Q: What does HSE06 give for CuPSe3 [R-3]?
A: The max abs(m) in Cu atomic spheres is 0.37 μ_B and the max abs(m) in Se atomic spheres is 0.13 μ_B.

Q: What does HSE06 give for RbLi4Ag3F12 [Im-3]?
A: The max abs(m) in Ag atomic spheres is 0.47 μ_B.

Q: What does HSE06 give for tetragonal Nb₂LaSrO₈ [I-4, no. 82]?
A: The max abs(m) in O atomic spheres is 0.37 μ_B.

Task: estimate the HSE06 result for rhombohedral AgRb₆Cl₈ [R-3, no. 148].
Answer: max abs(m) in Ag atomic spheres 0.42 μ_B

Task: estimate the HSE06 result for Cs4PaO5 [I4].
Answer: max abs(m) in O atomic spheres 0.32 μ_B

Q: What does HSE06 give for trigonal Hg₂CuCs₃Cl₉ [P-3m1, no. 164]?
A: The max abs(m) in Cu atomic spheres is 0.67 μ_B.

Q: What does HSE06 give for rhombohedral PdAgBa₃O₆ [R-3c, no. 167]?
A: The max abs(m) in Ag atomic spheres is 0.33 μ_B and the max abs(m) in O atomic spheres is 0.23 μ_B.